DFT results

Pd9CuBi2 [P4/mmm] by r²SCAN -> principal component of the electric field gradient at the copper site -0.48 ×10²¹ V/m², EFG asymmetry (Cu) 0.00, absolute value of eQV_zz/h at the copper nucleus 2.55 MHz, Cu NQR frequency ν_NQR (highest line) 1.27 MHz, principal component of the electric field gradient at the bismuth site -1.14 ×10²¹ V/m², EFG asymmetry (Bi) 0.00
Ca6MnN5 [P63/mcm] by r²SCAN -> absolute value of eQV_zz/h at the manganese nucleus 10.9 MHz, Mn NQR frequency ν_NQR (highest line) 3.26 MHz
Ca2Ni4PdAs3 [P-4m2, tetragonal] by r²SCAN -> ΔHf -0.64 eV atom⁻¹
Ca4ScSe5 [I4/mmm] by r²SCAN+rVV10 -> reflectance at a wavelength of 450 nm 18 %, reflectance at a wavelength of 550 nm 15 %, reflectance at a wavelength of 633 nm 12 %, reflectance at a wavelength of 650 nm 12 %
RbY2CuS4 [Cmcm, orthorhombic] by r²SCAN + spin-orbit coupling -> SOC-corrected r2SCAN band gap 1.21 eV
Rb3TlCu2F9 [P-3m1, trigonal] by r²SCAN -> abs(m_spin) on Cu (SOC) 0.70 μ_B
AuTi2S4 [Fd-3m, cubic] by r²SCAN -> unscreened plasma energy of the conduction electrons 2.02 eV, lowest plasmon excitation energy 19.20 eV, solar absorptance of an opaque sample 62 %, visible light transmittance of a 10 nm film 39 %, average interband ε₂ between 800 and 2500 nm 11
Sr2PrCu2GaO7 [Ima2, orthorhombic] by r²SCAN -> electron m* (∥ c) 0.66 m_e, effective mass of electrons along the crystallographic b axis 0.66 m_e, electron m* (∥ a) 39 m_e